Relaxed structures from a DFT study of these cases:
- N on O's site with added F near the interface of amorphous HfO2 on amorphous In2O3
- N on O's site near the interface of amorphous HfO2 on amorphous In2O3

They can include metastable forms and reference structures, such as a clean host or a free molecule. Learned potentials proposed many of the starting structures, and made any amorphous part.

A periodic cell (FHf40In52NO157, charge +4), relaxed in r2SCAN:
251
Lattice="11 0 0 0 11 0 0 0 26.2338" pbc="T T T"
O 10.816 9.407 0.031
O 7.675 3.666 0.057
O 4.14 6.201 0.327
O 9.54 6.96 0.33
O 5.761 9.362 0.335
Hf 5.897 5.21 0.403
In 2.048 5.46 0.404
Hf 7.748 8.02 0.355
O 10.776 4.464 0.518
O 1.016 0.809 0.609
In 9.688 0.091 0.684
O 7.645 0.876 0.729
O 2.594 3.513 1.047
In 3.978 8.147 0.987
O 2.39 9.526 1.186
In 5.728 0.231 1.506
In 0.638 2.809 1.623
O 7.081 6.583 1.611
O 3.773 1.17 1.687
O 8.51 9.409 1.65
In 0.461 8.381 1.788
In 7.962 2.626 2.05
O 1.973 6.898 1.992
O 9.879 1.731 2.055
In 9.904 5.52 2.164
O 5.4 4.638 2.265
In 2.125 0.171 2.516
O 6.071 2.059 2.631
In 4.112 3.053 2.76
O 4.662 7.832 2.914
O 8.481 4.332 3.143
O 0.598 4.542 3.091
O 10.414 7.235 3.23
O 0.439 10.059 3.234
In 6.05 6.291 3.412
O 1.232 1.799 3.503
In 7.684 9.619 3.533
O 5.707 10.357 3.541
O 8.166 0.778 3.855
In 2.068 6.119 3.881
In 10.239 0.921 4.111
O 3.112 4.237 4.217
O 7.256 7.699 4.476
In 6.277 1.188 4.628
In 4.277 8.973 4.575
O 4.428 2.182 4.737
O 2.877 10.606 4.799
In 1.203 3.473 4.869
F 4.24 6.271 4.948
O 9.241 9.608 4.884
In 9.38 7.552 5.013
O 2.354 7.94 5.066
O 6.506 5.153 5.193
In 1.017 9.548 5.238
O 10.179 2.782 5.298
In 8.421 4.012 5.268
In 4.807 4.018 5.807
O 1.328 5.526 5.813
O 6.948 2.7 6.012
O 9.216 5.803 5.98
O 10.98 0.229 6.104
In 3.44 1.07 6.216
O 5.523 0.203 6.479
In 6.46 6.786 6.533
O 4.842 8.254 6.475
O 1.772 2.389 6.697
O 10.838 8.532 6.669
In 2.962 6.791 6.896
In 9.241 10.067 6.943
O 7.695 8.5 7.179
In 10.68 1.979 7.316
In 10.812 5.486 7.298
O 4.667 5.527 7.403
O 4.396 2.57 7.492
In 6.523 1.729 7.808
In 5.857 9.572 7.818
O 8.83 0.938 7.857
O 9.773 3.751 7.883
O 1.691 4.968 8.333
O 7.446 5.694 8.414
O 2.953 10.944 8.453
In 2.731 3.238 8.581
O 2.121 7.645 8.584
O 10.288 6.853 8.817
In 0.368 8.689 8.762
N 3.827 10.157 8.911
In 8.22 7.573 9.058
O 6.536 0.093 9.175
O 5.922 7.962 9.159
O 9.42 9.514 9.157
In 5.624 5.174 9.307
O 6.614 3.125 9.392
O 1.161 2.064 9.477
In 8.619 4.086 9.608
In 8.468 0.298 9.992
In 1.178 6.006 10.003
O 4.063 3.994 10.145
O 3.771 9.959 10.132
O 10.378 4.801 10.57
O 0.965 9.746 10.581
In 1.946 0.519 10.663
O 9.262 2.118 10.672
In 5.152 8.097 11.031
In 5.359 2.471 11.095
O 7.898 7.624 11.109
In 0.193 2.986 11.165
O 3.187 7.227 11.211
O 5.584 6.038 11.314
O 3.569 1.449 11.48
O 7.654 4.406 11.515
O 0.314 7.207 11.47
O 1.705 4.679 11.704
In 9.613 8.383 11.899
O 6.772 1.243 12.022
In 3.699 5.296 11.989
O 8.804 10.359 11.952
In 1.823 8.501 12.089
O 0.915 1.351 12.51
In 8.245 2.742 12.553
In 7.399 6.159 12.577
In 10.9 5.535 12.809
O 5.724 8.8 12.919
O 4.619 3.569 12.991
O 10.222 3.606 13.049
In 6.987 10.447 13.182
In 2.896 2.333 13.283
O 9.306 6.873 13.414
O 0.118 9.062 13.35
In 10.206 10.909 13.501
O 3.118 9.067 13.564
O 9.14 1.567 14.081
O 3.881 5.996 14.068
O 7.127 3.415 14.312
O 1.607 3.704 14.282
O 6.474 6.091 14.45
O 8.785 9.425 14.593
O 3.597 0.966 14.661
Hf 0.005 2.606 14.727
O 0.671 6.319 14.65
Hf 4.509 8.043 14.701
Hf 5.372 4.304 14.837
In 2.183 10.401 14.879
O 6.798 0.359 15.089
O 0.445 0.543 15.137
Hf 10.375 7.959 15.157
Hf 2.347 5.453 15.47
O 6.244 8.472 15.618
O 1.162 8.752 15.703
Hf 7.867 2.161 15.753
O 9.6 3.577 15.766
O 3.581 3.834 15.887
O 3.837 9.677 16.094
O 9.114 6.458 16.223
O 3.333 7.131 16.236
Hf 4.871 0.591 16.256
O 5.85 2.536 16.378
Hf 7.104 6.824 16.415
Hf 8.02 9.985 16.45
O 9.098 0.74 16.623
O 0.824 2.421 16.684
O 5.716 5.311 16.671
O 9.921 9.148 16.885
O 1.722 5.024 17.342
Hf 9.304 4.721 17.379
Hf 2.271 8.475 17.372
Hf 0.037 0.756 17.49
O 6.255 10.708 17.473
O 7.994 3.178 17.607
O 3.585 1.128 17.659
Hf 2.527 3.095 17.683
O 7.635 8.332 17.698
O 1.432 10.346 17.873
Hf 6.192 3.958 18.049
O 0.665 7.426 18.105
O 7.578 5.611 18.262
O 4.345 3.426 18.574
O 10.575 4.435 18.817
Hf 9.972 8.572 18.885
O 8.504 10.263 18.855
O 1.446 1.622 19.003
O 10.013 1.535 19.094
Hf 6.559 9.637 19.135
O 3.139 9.018 19.18
Hf 2.88 0.103 19.41
Hf 1.188 5.788 19.363
O 5.786 7.83 19.4
O 2.088 3.855 19.643
O 3.113 6.255 19.558
O 8.983 7.206 19.906
O 4.943 10.691 19.916
O 6.101 4.401 20.12
Hf 0.188 2.891 20.178
Hf 7.086 6.367 20.248
O 10.521 9.887 20.292
Hf 8.911 0.52 20.487
Hf 3.985 7.65 20.518
Hf 4.075 3.613 20.56
O 0.433 7.393 20.608
O 7.197 1.746 20.661
O 3.64 1.647 20.827
O 7.176 10.186 21.096
O 0.255 4.856 21.214
O 8.41 5.069 21.257
O 1.918 10.69 21.251
O 9.556 2.416 21.431
O 5.424 6.6 21.473
Hf 5.609 0.716 21.555
Hf 9.863 6.468 21.839
Hf 0.816 9.04 21.765
Hf 7.433 3.453 21.88
O 1.07 2.394 22.007
O 3.165 4.641 21.999
O 7.761 7.5 22.046
O 2.729 8.053 22.054
O 5.361 2.797 22.192
O 9.316 0.038 22.436
O 9.985 8.431 22.659
Hf 2.49 1.022 22.821
O 4.257 10.871 22.774
Hf 8.05 9.456 22.939
Hf 1.314 4.363 23.008
O 6.424 4.771 23.214
O 0.689 6.415 23.195
Hf 10.22 1.697 23.342
Hf 6.349 6.806 23.398
O 6.786 0.314 23.585
O 8.239 2.869 23.645
O 6.118 8.844 23.618
Hf 4.424 4.341 23.657
O 2.976 2.759 23.832
O 4.422 6.422 23.808
O 0.821 0.523 23.874
O 9.277 6.133 23.888
O 1.097 8.96 23.881
Hf 2.554 7.263 24.002
O 10.836 3.529 24.086
O 2.478 5.139 24.53
Hf 5.011 10.253 24.598
Hf 10.44 7.712 24.731
O 8.578 8.832 24.835
O 3.14 0.376 24.89
O 9.301 1.074 25.074
Hf 7.344 1.7 25.097
O 3.446 8.848 25.063
In 9.302 4.512 25.179
O 6.777 6.59 25.374
O 5.002 3.72 25.505
Hf 1.636 10.192 25.494
O 5.442 1.013 25.67
O 1.234 7.2 25.693
In 3.535 2.161 25.92

A periodic cell (FHf40In52NO157, charge +5, net moment 1 μB), relaxed in r2SCAN:
251
Lattice="11 0 0 0 11 0 0 0 26.2338" pbc="T T T"
O 7.777 3.705 0.042
O 10.944 9.423 0.01
O 9.581 6.93 0.26
Hf 7.838 8.079 0.27
O 5.892 9.421 0.317
O 10.989 4.472 0.422
Hf 5.893 5.309 0.398
In 2.083 5.447 0.355
O 4.141 6.281 0.426
O 1.138 0.801 0.626
In 9.836 0.132 0.679
O 7.802 0.939 0.766
In 4.24 8.244 1.03
O 2.751 3.55 1.118
O 2.526 9.472 1.204
In 5.915 0.248 1.519
In 0.768 2.805 1.649
O 6.872 6.939 1.635
O 8.668 9.442 1.557
O 3.917 1.154 1.667
In 0.581 8.447 1.797
In 10.204 5.638 2.029
O 1.711 6.699 2.049
O 9.985 1.721 2.086
In 8.078 2.783 2.119
O 5.561 4.606 2.252
In 2.249 0.17 2.513
O 6.211 1.987 2.665
In 4.273 3.015 2.802
O 8.532 4.713 2.85
O 0.529 4.411 3.077
O 10.227 7.444 3.148
O 4.495 7.676 3.092
O 0.523 10.028 3.222
In 6.857 5.847 3.395
In 8.003 9.093 3.434
O 6.106 10.169 3.436
O 1.455 1.853 3.512
In 2.954 6.37 3.634
In 10.302 1.122 4.132
O 8.349 2.144 4.164
O 3.35 4.477 4.368
O 3.103 10.479 4.446
O 7.866 7.391 4.545
In 6.585 1.032 4.638
O 4.575 2.118 4.694
In 4.672 9.059 4.678
O 8.541 10.609 4.736
In 1.309 3.661 4.838
In 10.215 6.784 5.088
O 2.543 7.729 5.224
In 1.294 9.5 5.162
O 6.474 5.013 5.274
O 10.493 2.799 5.516
In 8.498 3.55 5.715
O 0.128 0.128 5.836
O 0.778 5.566 5.894
In 3.402 0.982 5.985
In 4.945 3.788 5.972
O 9.008 5.559 6.241
O 6.786 2.486 6.327
O 5.351 7.916 6.267
O 10.739 8.489 6.304
O 5.531 10.874 6.313
In 7.094 6.682 6.432
O 1.939 2.472 6.535
In 9.206 9.991 6.547
In 2.446 6.482 6.969
O 2.88 10.053 6.997
In 0.021 1.709 7.349
O 4.101 5.167 7.398
O 7.869 8.501 7.443
O 4.289 2.227 7.507
In 10.494 4.985 7.745
O 9.348 3.218 7.787
In 5.815 9.3 7.805
In 6.145 1.387 7.956
O 9.688 0.218 8.124
N 2.695 10.09 8.293
In 2.831 3.386 8.44
O 1.505 4.979 8.39
O 7.21 5.73 8.484
In 0.149 8.742 8.516
O 1.92 7.662 8.597
O 1.438 10.474 8.648
O 10.257 6.856 8.65
O 3.624 10.623 9.035
O 6.781 10.754 9.054
O 1.228 2.197 9.206
In 5.241 5.652 9.222
In 8.347 7.433 9.23
O 5.19 7.867 9.199
O 6.294 2.921 9.322
In 8.169 3.795 9.517
In 8.685 0.048 10.002
O 10.057 4.665 10.03
In 1.166 6.233 10.037
O 9.655 9.141 9.964
O 3.966 4.166 10.104
In 2.054 0.599 10.464
O 8.929 2.038 10.592
In 10.98 2.966 10.805
O 7.586 7.592 11.112
In 5.3 2.686 11.157
In 4.832 8.12 11.194
O 0.209 0.911 11.333
O 5.34 6.087 11.387
O 2.888 7.134 11.351
O 7.274 4.159 11.485
O 1.43 4.67 11.544
F 1.948 9.766 11.481
O 3.415 1.654 11.557
O 0.112 7.181 11.568
In 3.478 5.179 11.982
In 9.327 8.285 12.054
O 6.53 1.347 12.196
O 8.568 10.307 12.185
In 7.21 5.982 12.452
In 8.204 2.628 12.551
In 1.592 8.071 12.743
O 10.243 3.442 12.852
In 10.813 5.429 12.857
In 10.419 0.049 12.989
O 4.582 3.611 13.029
O 5.643 8.834 12.975
In 6.709 10.59 13.206
O 9.082 6.521 13.278
In 2.965 2.307 13.504
O 10.784 9.064 13.552
O 3.182 8.805 13.767
O 1.17 0.928 14.001
O 9.287 1.482 14.084
O 3.799 5.844 14.064
O 1.525 3.826 14.228
O 7.221 3.486 14.332
O 6.302 6.231 14.337
O 0.81 6.56 14.462
O 4.009 0.893 14.599
Hf 4.66 7.705 14.643
Hf 0.021 2.589 14.713
In 2.465 10.45 14.798
Hf 5.393 4.301 14.861
O 6.964 0.328 15.185
O 8.538 8.671 15.177
Hf 2.315 5.454 15.478
Hf 10.489 8.064 15.454
Hf 7.942 2.201 15.753
O 9.694 3.606 15.778
O 3.562 3.792 15.838
O 1.244 9.069 15.762
O 5.983 8.391 15.889
O 3.287 7.124 16.211
O 9.419 6.452 16.339
Hf 7.339 7.02 16.321
Hf 4.975 0.598 16.393
O 5.905 2.59 16.361
O 3.768 9.898 16.414
O 0.963 2.006 16.521
O 9.288 0.827 16.58
O 5.885 5.391 16.572
Hf 8.161 10.082 16.608
O 10.143 9.451 17.071
O 1.631 4.917 17.293
Hf 9.379 4.73 17.427
Hf 2.447 8.603 17.39
O 8.034 3.192 17.597
O 6.399 10.777 17.567
Hf 0.041 0.654 17.72
Hf 2.554 3.04 17.695
O 3.676 1.228 17.757
O 7.773 8.382 17.764
Hf 6.25 4.054 17.998
O 0.745 7.444 17.995
O 7.675 5.677 18.225
O 1.464 10.298 18.19
O 4.36 3.597 18.497
O 10.626 4.449 18.874
O 8.605 10.348 18.907
O 1.484 1.67 19.029
Hf 10.185 8.614 18.997
O 10.05 1.626 19.161
O 3.304 9.027 19.233
Hf 6.661 9.675 19.22
Hf 1.26 5.823 19.306
Hf 2.981 0.128 19.48
O 3.187 6.258 19.515
O 5.89 7.873 19.461
O 2.15 3.893 19.633
O 9.105 7.239 19.915
O 5.05 10.759 19.942
O 6.184 4.448 20.063
Hf 0.268 2.955 20.231
Hf 7.197 6.398 20.214
O 10.605 9.979 20.384
Hf 4.152 3.699 20.514
O 0.542 7.505 20.525
Hf 4.079 7.617 20.529
Hf 8.976 0.591 20.565
O 7.29 1.814 20.7
O 3.737 1.73 20.817
O 7.267 10.259 21.134
O 0.358 4.947 21.204
O 8.492 5.126 21.272
O 2.03 10.745 21.295
O 9.649 2.482 21.479
O 5.535 6.568 21.485
Hf 5.689 0.808 21.572
Hf 9.954 6.532 21.834
Hf 0.949 9.091 21.797
Hf 7.537 3.508 21.92
O 1.179 2.464 22.036
O 3.261 4.702 21.985
O 7.852 7.582 22.021
O 2.846 8.073 22.062
O 5.447 2.884 22.182
O 9.398 0.111 22.496
O 10.101 8.489 22.657
O 4.349 10.939 22.782
Hf 2.587 1.096 22.868
Hf 1.407 4.448 23
Hf 8.141 9.517 22.952
O 0.787 6.501 23.175
O 6.545 4.8 23.26
Hf 10.331 1.764 23.383
Hf 6.479 6.833 23.379
O 6.877 0.364 23.602
Hf 4.529 4.382 23.635
O 8.346 2.907 23.663
O 6.236 8.871 23.663
O 4.554 6.463 23.848
O 0.934 0.579 23.905
O 3.097 2.814 23.863
O 9.356 6.202 23.852
O 1.234 9.018 23.881
Hf 2.69 7.324 24.027
O 10.915 3.629 24.054
O 2.584 5.202 24.509
Hf 5.139 10.341 24.582
Hf 10.563 7.767 24.706
O 8.71 8.911 24.823
O 3.261 0.43 24.916
O 9.441 1.149 25.108
O 3.583 8.9 25.069
Hf 7.48 1.773 25.159
In 9.384 4.598 25.183
O 6.895 6.593 25.376
O 5.058 3.829 25.524
Hf 1.783 10.206 25.515
O 5.578 1.084 25.682
O 1.335 7.241 25.676
In 3.674 2.202 25.964

A periodic cell (FHf40In52NO157, charge +3, net moment 1 μB), relaxed in r2SCAN:
251
Lattice="11 0 0 0 11 0 0 0 26.2338" pbc="T T T"
O 7.679 3.634 0.075
O 4.223 6.198 0.313
Hf 7.79 8.019 0.34
Hf 5.965 5.162 0.361
In 2.15 5.473 0.394
O 9.646 7.026 0.392
O 5.795 9.298 0.4
O 10.706 4.415 0.517
O 1.047 0.798 0.612
In 9.725 0.083 0.676
O 7.663 0.867 0.754
O 2.627 3.531 1.063
In 4.042 8.087 1.106
O 2.504 9.527 1.15
In 5.736 0.218 1.519
In 0.665 2.793 1.595
O 7.241 6.478 1.566
O 8.569 9.401 1.636
O 3.798 1.199 1.7
In 0.508 8.331 1.698
O 2.086 6.919 1.967
O 9.896 1.72 2.062
In 7.956 2.592 2.104
In 9.855 5.479 2.142
O 5.453 4.582 2.211
In 2.172 0.146 2.505
O 6.059 2.036 2.683
In 4.1 3.097 2.83
O 0.614 4.488 3.051
O 4.705 7.593 3.052
O 8.439 4.327 3.217
O 10.656 7.101 3.248
O 0.557 9.941 3.191
In 6.247 6.168 3.364
O 1.31 1.81 3.464
In 7.742 9.592 3.525
O 5.741 10.265 3.5
O 8.157 0.772 3.881
In 1.854 6.138 3.851
In 10.258 0.936 4.072
O 3.192 4.464 4.342
O 7.512 7.593 4.352
In 6.223 1.131 4.635
In 4.379 8.882 4.629
O 4.329 2.148 4.761
O 9.321 9.56 4.811
O 2.974 10.501 4.797
In 1.24 3.453 4.881
In 9.629 7.518 4.993
O 6.325 5.162 5.205
O 2.482 7.766 5.168
In 1.132 9.52 5.23
O 10.215 2.771 5.275
In 8.431 3.893 5.36
O 0.986 5.525 5.752
O 0.043 0.244 5.883
In 4.817 3.897 5.933
O 6.868 2.678 6.023
O 8.986 5.845 6.009
In 3.436 0.958 6.321
O 5.189 8.036 6.319
O 5.568 0.105 6.429
In 6.913 6.784 6.397
O 10.905 8.511 6.628
O 1.807 2.403 6.683
In 9.358 10.071 6.845
In 2.579 6.556 7
O 7.848 8.557 7.272
In 10.782 1.861 7.374
O 4.223 5.301 7.43
In 10.578 5.372 7.368
O 4.421 2.432 7.556
O 8.842 0.838 7.802
In 6.533 1.582 7.833
O 9.577 3.595 7.762
In 5.869 9.431 7.794
O 2.998 10.818 8.234
O 1.512 4.948 8.268
O 7.378 5.675 8.363
F 0.312 10.912 8.382
In 2.825 3.384 8.549
O 1.997 7.583 8.686
N 3.905 9.916 8.712
O 10.23 6.875 8.758
In 0.366 8.809 8.874
In 8.21 7.53 9.142
O 5.817 7.77 9.155
O 6.633 10.911 9.152
In 5.48 5.548 9.259
O 6.609 3 9.356
O 1.262 2.209 9.474
In 8.504 3.964 9.59
O 9.418 9.315 9.601
In 8.531 0.226 9.979
In 1.03 6.01 9.981
O 3.899 9.949 10.041
O 4.096 4.173 10.116
In 2.191 0.468 10.215
O 10.299 4.72 10.432
O 9.266 2.067 10.679
O 1.033 9.87 10.707
In 5.345 2.612 11.068
In 5.064 8.215 11.053
In 0.201 2.967 11.174
O 7.772 7.652 11.161
O 3.144 7.278 11.266
O 3.502 1.585 11.373
O 5.523 6.139 11.395
O 7.535 4.383 11.492
O 0.242 7.248 11.455
O 1.631 4.737 11.672
In 9.538 8.467 11.828
In 3.638 5.362 12.002
O 8.722 10.438 12.042
O 6.671 1.342 12.075
In 1.778 8.551 12.111
In 8.219 2.758 12.549
In 7.356 6.159 12.578
O 0.796 1.533 12.771
In 10.867 5.599 12.824
O 4.552 3.627 12.999
O 10.16 3.69 13.032
O 5.654 8.892 12.966
In 2.855 2.334 13.224
In 6.9 10.546 13.17
O 9.265 6.92 13.393
O 0.051 9.089 13.353
In 10.2 10.962 13.493
O 3.065 9.07 13.62
O 9.114 1.61 14.093
O 3.861 6.03 14.104
O 7.093 3.474 14.315
O 1.606 3.79 14.275
O 6.455 6.139 14.473
O 0.651 6.375 14.649
O 8.747 9.426 14.641
O 3.571 1.01 14.657
Hf 0.03 2.633 14.666
Hf 4.489 8.077 14.717
Hf 5.334 4.351 14.834
In 2.154 10.441 14.895
O 6.773 0.402 15.108
Hf 10.339 8.016 15.13
O 0.392 0.535 15.206
Hf 2.314 5.49 15.47
Hf 7.865 2.217 15.743
O 6.206 8.496 15.699
O 1.134 8.775 15.713
O 9.605 3.613 15.75
O 3.56 3.876 15.918
O 3.814 9.723 16.108
Hf 4.857 0.619 16.247
O 9.118 6.504 16.233
O 3.307 7.166 16.261
O 5.842 2.57 16.395
Hf 7.095 6.852 16.417
Hf 8.006 10.034 16.448
O 9.055 0.79 16.642
O 0.827 2.443 16.664
O 5.701 5.347 16.682
O 9.948 9.276 16.892
Hf 0.025 0.762 17.447
Hf 9.323 4.745 17.358
O 1.683 5.058 17.35
Hf 2.231 8.497 17.372
O 6.216 10.709 17.481
O 8 3.221 17.602
O 3.592 1.168 17.671
Hf 2.514 3.125 17.666
O 7.721 8.357 17.728
O 1.458 10.389 17.86
Hf 6.186 3.982 18.035
O 0.623 7.465 18.145
O 7.577 5.636 18.259
O 4.337 3.463 18.574
O 10.563 4.442 18.834
Hf 9.883 8.594 18.827
O 8.465 10.315 18.869
O 1.439 1.639 18.997
O 10.013 1.536 19.099
Hf 6.542 9.653 19.134
O 3.127 9.027 19.185
Hf 2.871 0.121 19.386
Hf 1.176 5.8 19.369
O 5.8 7.826 19.372
O 2.081 3.868 19.648
O 3.111 6.254 19.562
O 9.016 7.175 19.917
O 4.935 10.695 19.929
O 6.115 4.398 20.126
Hf 0.188 2.893 20.168
Hf 7.106 6.363 20.231
O 10.5 9.851 20.27
Hf 8.919 0.526 20.485
Hf 4.072 3.621 20.548
Hf 3.994 7.656 20.494
O 7.204 1.743 20.671
O 0.483 7.351 20.674
O 3.644 1.657 20.835
O 7.168 10.18 21.115
O 0.251 4.84 21.243
O 1.916 10.698 21.242
O 8.412 5.069 21.276
O 9.558 2.417 21.446
O 5.447 6.618 21.465
Hf 5.615 0.717 21.556
Hf 0.822 9.039 21.742
Hf 9.883 6.461 21.842
Hf 7.444 3.449 21.882
O 1.076 2.384 22.007
O 3.174 4.647 22.002
O 7.785 7.508 22.049
O 2.76 8.056 22.048
O 5.369 2.8 22.2
O 9.339 0.026 22.435
O 10.009 8.423 22.668
Hf 2.504 1.022 22.809
O 4.275 10.861 22.781
Hf 8.072 9.448 22.935
Hf 1.331 4.35 23.014
O 6.445 4.766 23.228
O 0.705 6.395 23.236
Hf 10.247 1.678 23.337
Hf 6.371 6.8 23.385
O 6.806 0.317 23.592
Hf 4.44 4.329 23.643
O 6.156 8.836 23.648
O 8.254 2.875 23.667
O 2.98 2.76 23.833
O 4.449 6.413 23.8
O 0.844 0.505 23.867
O 9.298 6.123 23.912
O 1.128 8.943 23.866
Hf 2.591 7.265 23.981
O 10.869 3.498 24.098
O 2.514 5.135 24.535
Hf 5.021 10.232 24.596
Hf 10.487 7.696 24.724
O 8.615 8.816 24.843
O 3.164 0.392 24.886
O 3.482 8.849 25.022
O 9.318 1.063 25.077
Hf 7.36 1.677 25.111
In 9.296 4.452 25.139
O 6.825 6.584 25.364
O 5.03 3.686 25.485
Hf 1.696 10.165 25.474
O 5.465 0.968 25.695
O 1.285 7.211 25.708
In 3.562 2.155 25.938
O 10.87 9.427 26.229

A periodic cell (FHf40In52NO157, charge +6), relaxed in r2SCAN:
251
Lattice="11 0 0 0 11 0 0 0 26.2338" pbc="T T T"
O 10.967 9.438 0.007
O 7.791 3.745 0.075
Hf 7.838 8.087 0.243
In 2.084 5.444 0.345
O 9.595 6.935 0.254
O 5.923 9.427 0.321
O 10.996 4.475 0.427
Hf 5.928 5.281 0.391
O 4.152 6.253 0.427
O 1.176 0.798 0.65
In 9.862 0.151 0.67
O 7.834 1.007 0.81
In 4.258 8.233 0.943
O 2.765 3.537 1.112
O 2.544 9.442 1.194
In 5.979 0.244 1.542
O 8.679 9.48 1.493
In 0.8 2.781 1.63
O 6.948 6.906 1.622
O 3.969 1.133 1.667
In 0.605 8.426 1.765
In 10.176 5.643 2.032
O 10.042 1.702 2.131
O 1.685 6.656 2.075
In 8.117 2.763 2.187
O 5.559 4.609 2.245
In 2.338 0.13 2.506
O 6.197 2.021 2.694
In 4.253 3.02 2.791
O 0.462 4.35 3.039
O 8.546 4.688 2.957
O 4.55 7.674 3.024
O 10.203 7.477 3.142
O 0.619 10.032 3.228
In 6.859 5.877 3.387
In 8.233 9.086 3.414
O 6.284 10.187 3.488
O 1.604 1.837 3.573
In 3.025 6.385 3.594
In 10.481 1.004 4.114
O 8.339 2.008 4.223
O 3.312 4.475 4.312
O 3.227 10.39 4.497
In 6.496 1.113 4.645
O 7.899 7.441 4.608
In 4.812 9.013 4.593
O 9.133 10.459 4.649
O 4.487 2.078 4.733
In 1.215 3.794 4.824
In 10.079 6.86 5.144
In 1.32 9.381 5.128
O 6.245 5.191 5.21
O 2.574 7.66 5.243
O 10.523 2.62 5.47
In 8.537 3.449 5.708
In 2.909 1.148 5.769
In 4.853 3.838 5.898
O 0.662 5.621 5.913
O 0.975 0.264 5.982
O 8.939 5.464 6.241
O 10.629 8.624 6.219
O 6.641 2.675 6.341
O 5.403 8.013 6.277
O 6.606 10.802 6.39
In 7.048 6.631 6.466
O 1.907 2.874 6.576
In 8.684 10.028 6.577
In 2.378 6.471 7.007
In 0.062 1.69 7.359
O 4.063 5.096 7.417
O 3.611 9.885 7.517
O 4.039 1.744 7.56
O 7.874 8.338 7.565
O 9.377 3.107 7.741
In 10.483 4.963 7.766
In 6.073 1.352 7.905
In 5.904 9.22 7.934
O 9.911 10.947 8.024
In 0.034 8.918 8.338
In 2.845 3.366 8.445
O 1.508 5.043 8.458
O 7.184 5.658 8.499
O 1.839 7.852 8.497
O 10.332 6.898 8.574
N 3.119 10.245 8.589
O 1.887 10.558 8.652
O 6.82 10.755 9.105
O 1.185 2.182 9.21
O 5.108 7.773 9.203
O 6.145 2.899 9.255
In 5.225 5.59 9.253
In 8.457 7.256 9.309
In 8.053 3.724 9.421
O 3.808 10.401 9.615
O 9.883 4.681 9.921
In 8.747 0 10.016
In 1.143 6.422 9.998
O 9.67 9.102 9.991
O 3.916 4.13 10.118
O 8.845 2.024 10.494
In 1.94 0.659 10.622
In 10.893 3.035 10.749
O 7.554 7.536 11.105
In 5.245 2.669 11.167
In 4.811 8.089 11.2
O 0.022 0.916 11.279
O 2.827 7.166 11.325
O 7.185 4.105 11.424
O 5.273 6.054 11.405
O 1.333 4.715 11.468
F 1.695 9.795 11.539
O 3.331 1.698 11.641
O 0.049 7.175 11.601
In 3.382 5.175 11.962
In 9.262 8.264 12.106
O 6.48 1.338 12.193
O 8.529 10.288 12.201
In 7.164 5.914 12.437
In 8.162 2.604 12.501
O 10.183 3.434 12.789
In 1.538 8.057 12.783
In 10.788 5.419 12.875
In 10.384 0.025 13.003
O 4.553 3.643 13.019
O 5.626 8.821 12.962
In 6.666 10.587 13.204
O 9.021 6.463 13.273
In 2.957 2.376 13.616
O 10.728 9.05 13.589
O 3.162 8.819 13.729
O 1.144 0.941 13.958
O 3.73 5.865 14.031
O 9.247 1.488 14.058
O 1.432 3.877 14.195
O 7.195 3.494 14.294
O 6.252 6.224 14.314
O 0.777 6.579 14.472
O 4.001 0.887 14.592
Hf 4.632 7.705 14.624
Hf 10.972 2.587 14.688
Hf 5.38 4.308 14.842
In 2.45 10.463 14.771
O 6.941 0.33 15.179
O 8.517 8.664 15.19
Hf 2.282 5.47 15.466
Hf 10.475 8.076 15.492
Hf 7.911 2.211 15.728
O 9.661 3.618 15.75
O 3.501 3.754 15.759
O 1.234 9.096 15.753
O 5.957 8.391 15.869
O 3.261 7.132 16.195
O 5.877 2.604 16.333
O 9.401 6.453 16.341
Hf 7.319 7.034 16.317
Hf 4.96 0.598 16.39
O 3.752 9.905 16.398
O 0.937 2.009 16.486
O 9.268 0.841 16.557
O 5.849 5.399 16.557
Hf 8.141 10.095 16.604
O 10.129 9.476 17.075
O 1.634 4.922 17.289
Hf 9.355 4.73 17.417
Hf 2.436 8.621 17.377
O 8.006 3.195 17.575
O 6.387 10.786 17.565
Hf 0.019 0.661 17.705
O 3.659 1.233 17.749
Hf 2.526 3.037 17.684
O 7.749 8.393 17.758
Hf 6.226 4.064 17.981
O 0.724 7.454 17.967
O 7.652 5.683 18.209
O 1.445 10.306 18.187
O 4.33 3.614 18.466
O 10.614 4.454 18.858
O 8.594 10.356 18.906
O 1.465 1.681 19.007
Hf 10.179 8.626 18.998
O 10.035 1.635 19.153
O 3.29 9.034 19.225
Hf 6.651 9.684 19.22
Hf 1.248 5.829 19.29
Hf 2.966 0.136 19.471
O 3.177 6.254 19.511
O 5.878 7.883 19.455
O 2.131 3.897 19.627
O 9.096 7.245 19.902
O 5.037 10.771 19.93
O 6.159 4.461 20.041
Hf 0.253 2.966 20.223
Hf 7.185 6.403 20.198
O 10.597 9.99 20.385
Hf 4.134 3.721 20.492
O 0.536 7.515 20.508
Hf 4.069 7.621 20.516
Hf 8.968 0.601 20.563
O 7.287 1.829 20.696
O 3.73 1.746 20.802
O 7.256 10.276 21.135
O 0.344 4.957 21.197
O 8.477 5.135 21.261
O 2.026 10.757 21.293
Hf 5.675 0.832 21.546
O 9.642 2.493 21.481
O 5.528 6.575 21.476
Hf 9.943 6.541 21.822
Hf 0.947 9.098 21.786
Hf 7.533 3.517 21.924
O 1.171 2.469 22.032
O 3.253 4.709 21.979
O 7.849 7.595 22.012
O 2.843 8.081 22.051
O 5.44 2.904 22.166
O 9.4 0.122 22.496
O 10.104 8.495 22.646
O 4.359 10.96 22.778
Hf 2.587 1.109 22.862
Hf 8.145 9.527 22.946
Hf 1.401 4.457 22.99
O 0.789 6.511 23.172
O 6.545 4.81 23.26
Hf 10.335 1.773 23.379
Hf 6.473 6.843 23.364
O 6.89 0.38 23.621
Hf 4.527 4.388 23.622
O 8.347 2.926 23.673
O 6.25 8.881 23.67
O 9.359 6.211 23.844
O 4.549 6.471 23.836
O 0.943 0.592 23.917
O 3.105 2.817 23.86
O 1.24 9.026 23.873
Hf 2.691 7.325 24.011
O 10.919 3.636 24.054
O 2.582 5.205 24.503
Hf 5.166 10.368 24.569
Hf 10.571 7.773 24.694
O 8.732 8.916 24.812
O 3.281 0.434 24.919
O 9.445 1.168 25.115
O 3.599 8.904 25.055
Hf 7.491 1.804 25.175
In 9.397 4.614 25.184
O 6.878 6.612 25.366
O 5.085 3.814 25.505
Hf 1.8 10.207 25.499
O 5.609 1.081 25.709
O 1.349 7.255 25.683
In 3.705 2.199 25.957
